DFT results

Crystal  System  Functional  Remark  Result
bare Si₀.₅Ge₀.₅(100) in the p(2×2) buckled-dimer reconstruction  C atom (bonded to O and 2 C, and to Ge of the surface) of intact adsorbed hexafluoroacetylacetone (enol), 0.82 nm⁻² coverage  PBEsol ΔSCF on r2SCAN+rVV10 geometries  its lab check passed, but had no case like this; one random arrangement of the alloy  C 1s BE (vs. E_vac of the adsorbate-free surface, one-point calibration to experiment) 291.24 eV
bare (110) face of RuAl  C atom (bonded to 2 H and 2 C) of intact adsorbed (2,4-dimethylpentadienyl)(ethylcyclopentadienyl)ruthenium, 1.00 nm⁻² coverage  RPBE ΔSCF on r2SCAN+rVV10 geometries  its lab check passed, but had no case like this; partly dissociated, with a bond stretched by over 18%  C 1s XPS peak position on a Fermi-referenced binding-energy scale calibrated with one measured line 284.85 eV
Si(111) slab with every first-layer Si singly terminated by H  C atom (in C5H9O2; bonded to H, O and 2 C) of reacted acetylacetone (enol) (turned into C5H9O2 (with H from the slab, on Si)), 0.87 nm⁻² coverage  HSE06 ΔSCF on r2SCAN+rVV10 geometries  other products may be lower  C 1s BE (vs. E_vac of the adsorbate-free surface, one-point calibration to experiment) 291.12 eV
gaseous 1-dimethylamino-2-propanol (Hdmap)  C atom (bonded to H, O and 2 C), molecule in vacuo  RPBE ΔSCF on r2SCAN+rVV10 geometries  -  C 1s binding energy (referenced to the vacuum level, calibrated to one measured line) 291.78 eV; carbon 1s core-electron binding energy shift (ΔCEBE) from C bonded to 4 H in gaseous CH₄ 0.94 eV
Ru(0001) slab with an ordered (2×2) overlayer of O adatoms in threefold hcp positions (¼ monolayer)  C atom (bonded to 3 H and C) of intact adsorbed HexSH, 0.99 nm⁻² coverage  r2SCAN ΔSCF on r2SCAN+rVV10 geometries  its lab check passed, but had no case like this  C 1s XPS peak position on a Fermi-referenced binding-energy scale calibrated with one measured line 284.21 eV
bare Ir(111)  C atom (bonded to 3 H and C) of intact adsorbed EtCOOH, coverage 0.98 per nm²  r2SCAN ΔSCF on r2SCAN+rVV10 geometries  its lab check passed, but had no case like this; the hole is probably overscreened in this small cell  C 1s XPS peak position on a Fermi-referenced binding-energy scale calibrated with one measured line 285.26 eV
gaseous trimethoxy(phenyl)silane (SiPh(OMe)3)  C atom (bonded to 3 H and O; one of 3 alike), molecule in vacuo  PBEsol ΔSCF on r2SCAN+rVV10 geometries  -  C 1s binding energy (referenced to the vacuum level, calibrated to one measured line) 292.07 eV; carbon 1s core-electron binding energy shift (ΔCEBE) from C bonded to 4 H in gaseous CH₄ 1.23 eV
bare (110) face of InP  C atom (in C2H6N; bonded to 3 H and N; one of 2 alike) of the adsorbed product of the step SiMe3(NMe2) → SiMe3* + NMe2*, 0.68 nm⁻² coverage  PBEsol ΔSCF on r2SCAN+rVV10 geometries  its lab check passed, but had no case like this; the product may have lower forms  C 1s BE (vs. E_vac of the adsorbate-free surface, one-point calibration to experiment) 289.60 eV
gaseous methoxo(methyl)bis(methylcyclopentadienyl)hafnium (Hf(MeCp)2Me(OMe))  C atom (bonded to H, 2 C and Hf; C-C 1.42 Å, C-Hf 2.50 Å; one of 4 alike), isolated molecule  RPBE ΔSCF on r2SCAN+rVV10 geometries  its lab check passed, but lacked some of these elements  C 1s binding energy (referenced to the vacuum level, calibrated to one measured line) 289.68 eV; carbon 1s core-electron binding energy shift (ΔCEBE) from C bonded to 4 H in gaseous CH₄ -1.16 eV
pristine (-111) facet of m-HfO₂  C atom (in C9H17HfN2; bonded to H, 2 C and Hf; one of 5 alike) of the adsorbed product of the step HfCp(NMe2)3 → Hf(C5H5)(NMe2)2* + NMe2*, 0.76 nm⁻² coverage  HSE06 ΔSCF on r2SCAN+rVV10 geometries  its lab check passed, but had no case like this; the product may have lower forms  C 1s BE (vs. E_vac of the adsorbate-free surface, one-point calibration to experiment) 290.05 eV
adsorbate-free Cu (111) facet  C atom (in C8H8O2Ru; bonded to O and Ru, and to Cu of the surface; one of 2 alike) of reacted tricarbonyl(1,3-cyclohexadiene)ruthenium (split into C8H8O2Ru (on Cu) and CO (on Cu)), 1.14 nm⁻² coverage  r2SCAN ΔSCF on r2SCAN+rVV10 geometries  its lab check passed, but had no case like this; other products may be lower  C 1s XPS peak position on a Fermi-referenced binding-energy scale calibrated with one measured line 286.08 eV
adsorbate-free Mo (110) facet  C atom (in C8H24N4Ta; bonded to 3 H and N; one of 8 alike) of the adsorbed product of the step Ta(NMe2)5 → Ta(NMe2)4* + NMe2*, 0.89 nm⁻² coverage  PBEsol ΔSCF on r2SCAN+rVV10 geometries  its lab check passed, but had no case like this; the product may have lower forms; the hole is probably overscreened in this small cell; a charge-transfer final state, so the main line may lie higher  C 1s XPS peak position on a Fermi-referenced binding-energy scale calibrated with one measured line 286.46 eV
amorphous Al₂O₃ with a surface OH density of 7.2 nm⁻²  C atom (in CHO2; bonded to H and 2 O) of reacted HCOOH (split into CHO2 (on Al) and H (on O)), 0.90 nm⁻² coverage  PBEsol ΔSCF on r2SCAN+rVV10 geometries  one small patch, and a learned potential made the glass; the surface is metastable, as it has a lower form; other products may be lower; less sure, as electrons probably drifted into a level that the hole pulls down  C 1s BE (vs. E_vac of the adsorbate-free surface, one-point calibration to experiment) 293.98 eV
bare Rh(111)  C atom (bonded to 3 H and N; one of 2 alike) of intact adsorbed SiMe3(NMe2), coverage 1.01 per nm²  RPBE ΔSCF on r2SCAN+rVV10 geometries  its lab check passed, but had no case like this  C 1s XPS peak position on a Fermi-referenced binding-energy scale calibrated with one measured line 285.35 eV
gaseous (2,4-dimethylpentadienyl)(ethylcyclopentadienyl)ruthenium (Ru(EtCp)(dmpd))  C atom (bonded to H, 2 C and Ru; C-C 1.43 Å, C-Ru 2.19 Å; one of 2 alike), isolated molecule  HSE06 ΔSCF on r2SCAN+rVV10 geometries  its lab check passed, but lacked some of these elements  C 1s binding energy (referenced to the vacuum level, calibrated to one measured line) 289.93 eV; carbon 1s core-electron binding energy shift (ΔCEBE) from C bonded to 4 H in gaseous CH₄ -0.91 eV
pristine (-111) facet of m-ZrO₂  C atom (in C3H8N; bonded to 3 H and N) of the adsorbed product of the step Hf(NEtMe)4 → Hf(NEtMe)3* + NEtMe*, 0.75 nm⁻² coverage  HSE06 ΔSCF on r2SCAN+rVV10 geometries  its lab check passed, but had no case like this; the product may have lower forms  C 1s BE (vs. E_vac of the adsorbate-free surface, one-point calibration to experiment) 290.04 eV
silanol-terminated α-quartz SiO₂(0001) slab (geminal SiOH: 9.7 nm⁻²)  C atom (in CF2; bonded to 2 F, and to O and Si of the surface) of reacted CF2 (turned into CHF2O (with OH from the slab, on Si)), 0.70 nm⁻² coverage  HSE06 ΔSCF on r2SCAN+rVV10 geometries  its lab check passed, but had no case like this; other products may be lower  C 1s BE (vs. E_vac of the adsorbate-free surface, one-point calibration to experiment) 296.21 eV
clean, distorted cubic TaN(100) surface  C atom (in C4F2; bonded to F and C, and to N of the surface) of reacted hexafluorobutadiene (split into C4F2 (on N and Ta) and 4 × F (on Ta)), 0.65 nm⁻² coverage  PBEsol ΔSCF on r2SCAN+rVV10 geometries  its lab check passed, but had no case like this; the thin slab distorts; the surface is metastable, as it has a lower form; the slab is probably too thin, so it may be 0.4 eV off; other products may be lower  C 1s XPS peak position on a Fermi-referenced binding-energy scale calibrated with one measured line 286.73 eV
bare CoSi2(111), ending in a Si-Co-Si trilayer  C atom (in C4H12NSi; bonded to 2 H, N and C; one of 2 alike) of reacted SiH3(NEt2) (split into C4H12NSi (on Co and Si) and H (on Co and Si)), coverage 0.91 per nm²  PBEsol ΔSCF on r2SCAN+rVV10 geometries  its lab check passed, but had no case like this; other products may be lower  C 1s XPS peak position on a Fermi-referenced binding-energy scale calibrated with one measured line 285.64 eV
bare W(110)  C atom (bonded to H and 2 C, and to 2 W of the surface; C-C 1.44 to 1.45 Å, C-surface W 2.56 to 2.57 Å) of intact adsorbed PhSH, coverage 0.88 per nm²  RPBE ΔSCF on r2SCAN+rVV10 geometries  its lab check passed, but had no case like this; at best metastable, as a reacted form is lower  C 1s XPS peak position on a Fermi-referenced binding-energy scale calibrated with one measured line 284.44 eV
bare (110) face of NiAl  C atom (bonded to 3 H and N) of intact adsorbed HNEtMe, 1.08 nm⁻² coverage  PBEsol ΔSCF on r2SCAN+rVV10 geometries  its lab check passed, but had no case like this; the hole is probably overscreened in this small cell  C 1s XPS peak position on a Fermi-referenced binding-energy scale calibrated with one measured line 285.96 eV
gaseous N,N'-diisopropylacetamidine (HiPr-amd)  C atom (bonded to 3 H and C; C-C 1.52 Å; one of 2 alike), molecule in vacuo  RPBE ΔSCF on r2SCAN+rVV10 geometries  -  C 1s binding energy (referenced to the vacuum level, calibrated to one measured line) 289.84 eV; carbon 1s core-electron binding energy shift (ΔCEBE) from C bonded to 4 H in gaseous CH₄ -1.00 eV
bare, unpassivated (001) surface of the C54 polymorph of TiSi₂  C atom (bonded to H and 2 C, and to Ti of the surface) of intact adsorbed pyridine, 0.64 nm⁻² coverage  RPBE ΔSCF on r2SCAN+rVV10 geometries  its lab check passed, but had no case like this; the thin slab distorts; the surface is metastable, as it has a lower form  C 1s XPS peak position on a Fermi-referenced binding-energy scale calibrated with one measured line 283.96 eV
bare a-InGaZnO₄  C atom (in C2H5; bonded to 3 H and C) of reacted GaEt3 (split into C4H10Ga (on O) and C2H5 (on Ga)), 0.86 nm⁻² coverage  HSE06 ΔSCF on r2SCAN+rVV10 geometries  its lab check passed, but had no case like this; one small patch, and a learned potential made the glass; other products may be lower  C 1s BE (vs. E_vac of the adsorbate-free surface, one-point calibration to experiment) 290.14 eV
bare (100) face of TiN  C atom (in C3H5O2; bonded to 2 H and 2 C) of reacted EtCOOH (split into C3H5O2 (on Ti) and H (on Ti)), 0.86 nm⁻² coverage  PBEsol ΔSCF on r2SCAN+rVV10 geometries  its lab check passed, but had no case like this; other products may be lower; the hole is probably overscreened in this small cell; a charge-transfer final state, so the main line may lie higher  C 1s XPS peak position on a Fermi-referenced binding-energy scale calibrated with one measured line 286.10 eV
bare (100) face of MgO  C atom (in CHO2; bonded to H and 2 O) of reacted HCOOH (split into CHO2 (on Mg) and H (on O)), 0.71 nm⁻² coverage  HSE06 ΔSCF on r2SCAN+rVV10 geometries  other products may be lower; less sure, as electrons probably drifted into a level that the hole pulls down  C 1s BE (vs. E_vac of the adsorbate-free surface, one-point calibration to experiment) 293.10 eV
β-Si₃N₄ (0001) with surface densities of 6.0 nm⁻² for NH₂ and 6.0 nm⁻² for NH  C atom (in C10H14IrO4; bonded to H and 2 C; one of 2 alike) of the adsorbed product of the step N-H* + Ir(acac)3 → N-Ir(acac)2* + Hacac, 0.67 nm⁻² coverage  HSE06 ΔSCF on r2SCAN+rVV10 geometries  its lab check passed, but had no case like this; the product may have lower forms; less sure, as electrons probably drifted into a level that the hole pulls down  C 1s BE (vs. E_vac of the adsorbate-free surface, one-point calibration to experiment) 288.61 eV
gaseous chlorodimethylaluminium dimer ([AlMe2Cl]2)  C atom (bonded to 3 H and Al; one of 4 alike), molecule in vacuo  PBEsol ΔSCF on r2SCAN+rVV10 geometries  its lab check passed, but lacked some of these elements  C 1s binding energy (referenced to the vacuum level, calibrated to one measured line) 289.60 eV; carbon 1s core-electron binding energy shift (ΔCEBE) from C bonded to 4 H in gaseous CH₄ -1.24 eV
gaseous (ethyldimethylamine)trihydridoaluminium (AlH3(NEtMe2))  C atom (bonded to 2 H, N and C), molecule in vacuo  HSE06 ΔSCF on r2SCAN+rVV10 geometries  its lab check passed, but lacked some of these elements  C 1s binding energy (referenced to the vacuum level, calibrated to one measured line) 292.10 eV; carbon 1s core-electron binding energy shift (ΔCEBE) from C bonded to 4 H in gaseous CH₄ 1.26 eV
4H-SiC(0001) surface functionalized with one OH at each top-layer Si site  C atom (in C5H9N2, which has no bond to the surface; bonded to 3 H and N; one of 2 alike) of reacted 1,3-dimethylimidazol-2-ylidene (turned into C5H9N2 (with H from the slab, with no bond to the surface)), 1.02 nm⁻² coverage  PBEsol ΔSCF on r2SCAN+rVV10 geometries  an idealized termination; other products may be lower  C 1s BE (vs. E_vac of the adsorbate-free surface, one-point calibration to experiment) 292.21 eV; C 1s relative binding energy (substrate line set to zero) 4.34 eV
gaseous trimethylsilane (SiHMe3)  C atom (bonded to 3 H and Si; one of 3 alike), molecule in vacuo  HSE06 ΔSCF on r2SCAN+rVV10 geometries  -  C 1s binding energy (referenced to the vacuum level, calibrated to one measured line) 289.94 eV; carbon 1s core-electron binding energy shift (ΔCEBE) from C bonded to 4 H in gaseous CH₄ -0.90 eV